First-principles data

## Ba₂OsBiO₆ (barium osmium bismuth oxide) in No. 148, S atom occupying an O lattice site, 1 of 18 replaced
DFT-PBEsol results
remark: not the ground state; doubtful: two programs disagree under PBEsol
M_tot per cell: 9 Bohr magnetons

## TiSn₃S₈ (titanium tin sulfide) in No. 166, neutral S-site vacancy (next to 2 Sn and 1 Ti), 24-atom supercell, referenced to the pure elements
MACE-MPA-0 (machine-learned potential) results
defect formation enthalpy ΔHf: 1.09 eV

## MgBePo₂ in No. 115
DFT-PBEsol results
mean atomic volume: 30.2 Å3/atom

## BaMgAu intermetallic in No. 189
DFT-PBEsol results
heat of formation: -0.53 eV per atom